Task: estimate the HSE06, as a correction to r2SCAN+rVV10 result for the (010) face of cobaltite (cobalt arsenic sulfide).
Answer: HSE06 ionization potential 6.01 eV and electron affinity χ calculated with HSE06 4.25 eV